Formula & Space group & experiment & Theory & Result \\
\hline
Ga₆GeAs₄Te₅ & #44 & - & DFT-r2SCAN & density 5.45 g/cm³; energy above competing phases 41 meV/atom; cohesive energy 3.06 eV/atom \\
RbB2AsO6 & R-3 & - & DFT-r2SCAN & density 3.77 g/cm³; energy above competing phases 53 meV/atom; cohesive energy 5.38 eV/atom \\
D023 hafnium trialuminide & - & density 6.31 g/cm³ (X-ray) & DFT-r2SCAN & density 6.39 g/cm³; energy above competing phases -55 meV/atom; cohesive energy 4.72 eV/atom; states at Fermi level 0.27 per eV per atom \\
Zr₃B₄N & #187 & - & DFT-r2SCAN & density 6.40 g/cm³; energy above competing phases 24 meV/atom; cohesive energy 7.09 eV/atom; states at Fermi level 0.17 per eV per atom \\
Nb₄WBe₂Si & #140 & - & DFT-r2SCAN & density 8.49 g/cm³; energy above competing phases 19 meV/atom; cohesive energy 6.15 eV/atom; states at Fermi level 0.55 per eV per atom \\
WMoSe₄ & #187 & - & rev-vdW-DF2 & density 7.90 g/cm³; energy above competing phases 9 meV/atom \\
KLi₂BaBi₂Te₂ & #99 & - & r2SCAN+rVV10 & density 5.58 g/cm³; energy above competing phases 57 meV/atom; cohesive energy 3.12 eV/atom; states at Fermi level 0.21 per eV per atom \\
BiSbS₃ & #62 & - & r2SCAN+D4 & density 5.68 g/cm³; energy above competing phases 2 meV/atom \\